HSE06 predicts that MgYIr2Ga2 [P-3m1] has a lowest optical phonon frequency at Γ (imaginary shown as negative) of 80.01 cm-1.